First-principles data

crystal & symmetry & system & theory & remark & formation energy E_f [eV] \\
\hline
Ti3CAsN & P-3m1 & point defect N_{As}^{×}, 48-atom cell, from the pure elements & BEEF-vdW & doubtful: it includes the strain energy of another functional's geometry & 0.43 \\